Within r²SCAN+rVV10 on rev-vdW-DF2 geometries, an ordered monolayer of C6H6O (R-OH → RO* + ½ H2, R = phenyl) on bare TiN(100) (4.48 molecules per nm², 2 per cell) (remark: this kind of calculation missed its lab check; such changes were mostly too negative) is found to have an overlayer-induced change in work function ΔW of 1.01 eV.
a freestanding (-111)-oriented monoclinic HfO2 (P21/c) thin film with a thickness of 6 cation layers (lanthanum doping in the second cation plane, 2 La in place of Hf plus 1 O vacancy per 44 Å², bare surfaces) was studied in LDA on r²SCAN+rVV10 geometries (remark: the same calculation in r2SCAN+rVV10 missed its lab check; includes a move of the O vacancy to the surface), where its energy change on moving La from the middle of the film to the given site (negative if favorable) equals -0.432 eV per La.
Within BEEF-vdW on rev-vdW-DF2 geometries, an ordered monolayer of the phosphonic acid C7H9O3P (R-PO(OH)2 → RPO3H* + ½ H2, R = benzyl) on pristine (111) facet of Ir (4.49 × 10¹⁴ molecules/cm², 2 per cell) (remark: this kind of calculation missed its lab check; such changes were mostly too negative) is found to have an overlayer-induced change in work function ΔW of -2.02 eV.
Within rev-vdW-DF2, the elementary step RuCl4* → RuCl3* + Cl* on RuSi(110) (CsCl structure, Ru/Si termination) precovered with 14.4 Si nm⁻² (0.97 nm² of surface per periodic cell) (remark: this method missed its lab check on clean surfaces' barriers; no saddle was found on the path; further bonds break past the saddle) is found to have an energy barrier of the proposed pathway from the adsorbed reactant of 3.06 eV and an energy of the highest point on the proposed path relative to the gas-phase reactant of -1.06 eV.
an adlayer of vtms on Al/Cu-terminated θ-CuAl2(101) (1.88 nm² cell, vtms: vinyltrimethylsilane, SiC5H12) was studied in rev-vdW-DF2, where its eΦ at an adsorbate coverage of 0.5 per nm² equals 4.41 eV, its Bader net charge per adsorbed species (mean) at 0.5/nm² equals -1.28 e, its eΦ at an adsorbate coverage of 1.1 per nm² equals 4.27 eV, its Bader net charge per adsorbed species (mean) at 1.1/nm² equals -1.28 e, its eΦ at an adsorbate coverage of 1.6 per nm² equals 4.23 eV and its Bader net charge per adsorbed species (mean) at 1.6/nm² equals -1.28 e.
An O atom (bonded to 1 Ga and 2 Zn; to 1 In, 1 Ga and 2 Zn without the defect; 3.49 Å from the defect) at interstitial H (charge -1; as a hydroxyl; nearest metals Zn at 2.3 Å, Zn at 2.4 Å, Ga at 2.6 Å, Zn at 2.6 Å and In at 3.0 Å) in amorphous multicomponent oxide with In, Ga and Zn cations in a mole ratio of 1:3:6 was studied in DFT-r2SCAN (remark: such values missed their lab check; a learned potential made the glass; metals trap two of the electrons, and in HSE06 such forms are almost never as stable as charge +1; includes a lasting rearrangement of the glass), where its C_Q(¹⁷O) equals 4.49 MHz and its quadrupolar asymmetry parameter η_Q equals 0.49.
Within DFT-HSE06, O_i at the SiO2/GaN interface for both polarities of GaN (GaN side of interface 1 ((0001) Ga face, adjoining SiO2), distance 0.1 Å, bonded neighbors 2 Si for charge 0 and 2 Ga for charge -2) (remark: one site in one model; the defect moves or rebonds away from this site; this method missed its lab check) is found to have a U_eff (q = -1) of 0.11 eV.
Within PBEsol on r²SCAN geometries, a recoiling Ga atom in InGaAs2 (CuAu-ordered zinc blende structure, bonded to 4 As, 144-atom cell at 0 K, kicked along [-0.41 -1 -0.02], 41° from pointing at a bonded neighbour, on a line that passes 1.3 Å from the As atom 4.7 Å ahead, one trajectory after a recoil of 24.8 eV) (remark: not checked against measurements) is found to have an E_stored (relaxed defect configuration) of 4.27 eV.
Within r²SCAN + T-matrix and Boltzmann transport, the point defect Ta_i in 4H-silicon carbide (4H, q = +3, n_def = 1×10²⁰ cm⁻³, without phonon-carrier scattering, isotropic average) (remark: this method missed its lab check on dopants that give free carriers; the defect's scattering is probably a little low) is found to have a κ_L (300 K, boundary MFP 20 nm) of 19.9 W/m·K, a κ_L (300 K, boundary MFP 100 nm) of 34.5 W/m·K and a κ_L (300 K, boundary MFP 1000 nm) of 49.1 W/m·K.
The (Cu_i–Al_Hf) defect complex in monoclinic hafnium oxide (P21/c) (net charge +2 e) was studied in DFT-r2SCAN (remark: such values missed their lab check), where its initial-state O 1s core-level binding-energy shift relative to the perfect crystal (single atom 2.8 Å from the defect center, highest value among 3 inequivalent sites at that distance) equals 1.78 eV, its initial-state O 1s ΔBE referenced to the defect-free host (1 atom, distance to defect center 2.9 Å, algebraic minimum over 2 nonequivalent sites at that distance) equals 0.20 eV, its initial-state chemical shift of the oxygen 1s binding energy, referenced to the perfect lattice, for the atom with the higher value of 2 distinct kinds lying 2.9 Å from the centre of the defect equals 1.72 eV, its O 1s binding energy shift relative to defect-free bulk in the initial-state approximation (single atom 3.7 Å from the defect centre) equals 0.48 eV and its O 1s binding energy shift relative to defect-free bulk in the initial-state approximation (single atom 5.5 Å from the defect centre) equals 0.55 eV.
The band of the bend of SiH bonded to four Si (2 modes per cell) at the reacting site after the step SnH4(g) → SnH3* + H* (at an adatom and the nearest rest atom (bare Si and bare Si)) on clean silicon (111)-2×2 with adatoms (cell covering 1.5 square nanometres) was studied in r²SCAN+rVV10 (remark: not checked against measurements; the product may have lower forms), where its integrated IR absorption intensity per cell, polarised along the surface normal equals 0.0 km/mol.
Within rev-vdW-DF2, BH3 adsorbed on Ru(10-15) precovered with 2.4 Me-amd per nm² (1.69 nm² cell, Me-amd: N,N'-dimethylacetamidinate) is found to have a net QTAIM charge on the adsorbate of -0.40 e, a work function change upon adsorption, ΔΦ of -0.01 eV and a highest harmonic vibrational frequency of the adsorbate of 2024 1/cm.
Within PBEsol ΔSCF on r²SCAN geometries, Si on Zr's site next to Y on Zr's site in monoclinic ZrO2 (P21/c) (charge -1, atom: O with 1 Si at 1.64 Å, 1 Zr at 2.25 Å and 1 Y at 2.35 Å, 1.6 Å from the defect) (remark: such values missed their lab check) is found to have a ΔE_B(O 1s) relative to the same site in the perfect lattice of 0.44 eV and an O 1s core-level binding energy shift relative to the average over O sites in the perfect crystal of 0.22 eV.
an additional yttrium atom in the amorphous Si2N2O matrix (charge q = +1, average of all cells) was studied in DFT-r2SCAN (remark: not checked against measurements; a learned potential made the glass; the guest binds to a flaw of the glass in some cells; a lower path may be missing; the glass settles at the lowest site, which raises the barrier), where its migration barrier over 10 Å from the lowest-energy site equals 4.86 eV.
Within LAK on r²SCAN geometries, a Ga atom (with a share of the trapped electrons; neighbours O at 1.88, 1.89 and 1.93 Å; nearest metal Ga at 2.60 Å; 1.42 Å from the defect) at an O vacancy (charge 0; the missing O was bonded to 3 Ga; nearest metals Ga at 1.4 Å, Ga at 1.7 Å, Ga at 2.4 Å, Ga at 3.5 Å and In at 3.6 Å) in amorphous multicomponent oxide with In, Ga and Zn cations in a mole ratio of 1:4:1 (remark: such values missed their lab check; a learned potential made the glass; the sign means little, as η is near 1) is found to have a nuclear quadrupole coupling constant C_Q of ⁷¹Ga of -15.8 MHz and a quadrupolar asymmetry parameter η_Q of 0.80.
Within r²SCAN on HSE06 geometries, Mg on Si's site next to P on Si's site in β-Si3N4 (P63/m) (charge 0, spin 1/2, about C1 symmetry, nucleus: N with 3 Si at 1.74 to 1.77 Å, 2.81 Å from the atom with the most spin) is found to have an e²Qq/h (¹⁴N) of -1.23 MHz and a Voronoi atomic spin population ρ of 0.117 electrons.
AlH2(N(CH3)3) adsorbed on Al/Cu-terminated η2-CuAl(001) (axes b < c < a) was studied in optB88-vdW//rev-vdW-DF2 (remark: the same calculation in rev-vdW-DF2 missed its lab check), where its formation energy relative to Al(s), CH4(g), NH3(g) and H2(g) equals 0.68 eV.
Within DD-r²SCAN, Cd on Ga's site in β-Ga2O3 (C2/m) (on the Ga site with 6 O neighbours at a mean 2.00 Å, net spin 2 μB at charge +1 and 1 μB at charge 0) (remark: the carrier moves to other atoms on the way, and a lower barrier may exist; the host also self-traps holes; such barriers missed their lab check, and real ones can be far lower) is found to have a ΔE_b for hole capture, q = 0 (classical, from potential energy curves along the configuration coordinate) of 0.08 eV and an E_b (Marcus), hole capture, q = 0 of 0.01 eV.
Mg on Ti's site next to interstitial H in rutile TiO2 (P42/mnm) (charge 0, spin 1/2, about C1 symmetry, nucleus: O with 3 Ti at 1.92 to 2.01 Å, 2.69 Å from the atom with the most spin) was studied in DD-PBE0 on HSE06 geometries (remark: this charge is never the stable one), where its ¹⁷O Fermi contact term equals -3.63 MHz, its ¹⁷O anisotropic HFCC A_aniso (A∥ = A_iso + 2A_aniso) equals -5.33 MHz, its ¹⁷O C_Q equals 1.45 MHz and its Voronoi atomic spin population ρ equals 0.030 electrons.
Within r²SCAN+rVV10, the reaction O-InEt2* + H2O → O-InEt(OH)* + C2H6 (co-reactant's ligand exchange; following O-H* + InEt3 → O-InEt2* + C2H6; the grafted In is bonded to one O and one OH of the surface) on hydroxylated wurtzite ZnO(0001), with 5.6 bridging OH per nm² (1.08 nm² cell) (remark: not checked against measurements; the polar slab has an unscreened field) is found to have a ΔE_ads before reaction (negative if bound) of -1.43 eV, a reaction energy from separated reactants to separated products of -1.02 eV, an energy change from the separated reactants to the separated products, at the energetically preferred site found of -1.13 eV, a reaction energy to the adsorbed product state, referenced to the separated reactants, before desorption of -1.41 eV and an energy of desorption of the gaseous product of 0.39 eV.
Within DFT-r2SCAN, an O atom (neighbours In at 2.04 Å (which has 3 O), In at 2.07 Å (5 O), In at 2.10 Å (6 O); 2.98 Å from the defect) at an O vacancy with one H 3.2 Å away (charge 0; as H on metal; the missing O was bonded to 1 In and 2 Ga; the metals nearest to the vacant site are In at 1.6 Å, Ga at 2.0 Å, Ga at 2.7 Å, Ga at 3.5 Å and In at 3.7 Å) in indium gallium oxide (amorphous, 1 In per 1 Ga) (remark: a learned potential made the glass; this form is never the stable one in HSE06) is found to have an integrated s spin density within the atom's PAW sphere of 0.004 electrons and a p-orbital spin population in the atom's PAW sphere of 0.063 electrons.
Within DFT-r2SCAN, gallium antimonide (F-43m) (relaxed [111] tensile loading at a fixed hydrostatic pressure of 8 GPa, with the pressurized crystal as the stress and strain reference) (remark: not checked against measurements) is found to have a tensile σ_ideal (first true-stress peak) of 17.3 GPa and an engineering tensile strain at peak stress of 20 %.
The 10 non-hydroxyl O atoms (those within 4 Å of the defect) at interstitial H (charge +1; as a hydroxyl; nearest metals Zn at 2.5 Å, Zn at 2.5 Å, In at 2.7 Å, In at 2.7 Å and In at 2.7 Å) in amorphous multicomponent oxide with In, Ga and Zn cations in a mole ratio of 1:1:2 was studied in DFT-r2SCAN (remark: not checked against measurements; a learned potential made the glass; includes a lasting rearrangement of the glass; without the cell's charged background, about 0.2 eV higher per unit of positive charge), where its initial-state ⟨E_B(defect) − E_B(no defect)⟩ for the O 1s level of the same atoms equals 0.10 eV.
Within r²SCAN+rVV10 on rev-vdW-DF2 geometries, an ordered monolayer of the alkyne C8H6 (R-C≡CH → RCC* + ½ H2, R = phenyl) on pristine (111) facet of Ni (4.81 × 10¹⁴ molecules/cm², 2 per cell) (remark: this kind of calculation missed its lab check; such changes were mostly too negative) is found to have an overlayer-induced change in work function ΔW of -1.16 eV.